Computed values

At the HISS level, the (0001) face of Ni3V [P6_3/mmc] (thickness t = 8.2 Å) shows a density of states N(E) averaged over approximately EF ± 0.2 eV of 0.283 states/eV per atom. At the r2SCAN level, the (110) face of half-Heusler RuVSb [F-43m] (thickness t = 8.4 Å) shows an E_vac − E_VBM of 4.39 eV. At the PET-OMat-S (machine-learned potential) level, La3Mn2N5 [Immm] (remark: not the ground state) shows a volume per atom of 14.3 Å³/atom. At the LDA level, the (100) face of magnesium acetylide (MgC2) [P4_2/mnm] (thickness t = 11.8 Å) (remark: doubtful: it includes the strain energy of another functional's geometry) shows a specific surface energy of 1.37 J m-2. At the PBEsol level, a neutral Ge monovacancy in K3GeSe3 [C2/m] (28-atom supercell) shows a calculated largest spacing between adjacent energy levels near the Fermi level of 0.950 eV and a calculated gap between the highest occupied and lowest unoccupied levels of 0.950 eV. According to HISS, the (100) surface of BaAg2SiSe2Te2 [C2] (3.7 Å film) has a calculated Eg of 2.77 eV. At the r2SCAN+SOC level, an In-on-Sn substitution in SnAg6Sb [P4/mmm] (site fraction 1/4) shows a density of states N(E) averaged over approximately EF ± 0.4 eV of 0.282 states/eV per atom. According to LDA, the (110) surface of In2GeTe [I-42d] (9.0 Å film) (remark: doubtful: it includes the strain energy of another functional's geometry) has a specific surface energy of 0.54 J m-2.